DFT results

compound & symmetry & case & theory & remark & result \\
\hline
Pb2Ge3C5 & C2 & on the lattice of Pb2Si3C5 & PBEsol & - & hole effective mass m$_h$* harmonically averaged over directions 0.361 m₀ \\
CdMnCl4 & - & sheet, +2% uniaxial strain in its plane, at right angles to a shortest lattice vector & PBE+U & doubtful & hole effective mass m$_h$* harmonically averaged over directions 1.114 m₀ \\
Bi$_2$PbSe$_4$ & - & 2D sheet, uniaxial strain of +3% in the sheet plane, transverse to the shortest primitive vector & PW91 & - & hole effective mass m$_h$* harmonically averaged over directions 0.717 m₀ \\
Na3LiZn2S4 & Imm2 & +0.8% uniaxial strain along [100] & PBEsol & doubtful & hole effective mass m$_h$* harmonically averaged over directions 1.150 m₀ \\
monoclinic NbTaAl$_2$O$_8$ & Cm, No. 8 & - & PBE & - & hole effective mass m$_h$* harmonically averaged over directions 2.946 m₀ \\
tetragonal HfZrSr$_2$O$_6$ & P4mm, No. 99 & - & PW91 & doubtful & hole effective mass m$_h$* harmonically averaged over directions 1.367 m₀ \\
monoclinic Al$_3$InO$_6$ & Cm, No. 8 & - & PBEsol & - & hole effective mass m$_h$* harmonically averaged over directions 5.582 m₀ \\
orthorhombic CuAgO & Cmcm, No. 63 & (100)-plane biaxial strain: +3%, cell clamped out of plane & PBEsol & - & hole effective mass m$_h$* harmonically averaged over directions 0.944 m₀; energy relative to the unstrained structure 9.042 meV atom⁻¹; average in-plane normal stress (+ tensile, − compressive) 3.520 GPa \\
tetragonal CuLaOS & P4/nmm, No. 129 & under biaxial strain of +1.5% in the (110) plane & r²SCAN & - & hole effective mass m$_h$* harmonically averaged over directions 0.953 m₀ \\
tetragonal WTiO$_5$ & I4mm, No. 107 & - & PBEsol & doubtful & hole effective mass m$_h$* harmonically averaged over directions 1.412 m₀ \\
trigonal SnPbS$_2$ & P3m1, No. 156 & - & r2SCAN+rVV10 & - & hole effective mass m$_h$* harmonically averaged over directions 0.259 m₀ \\
trigonal Al$_2$GaN$_3$ & P3m1, No. 156 & - & PBEsol & - & hole effective mass m$_h$* harmonically averaged over directions 0.698 m₀ \\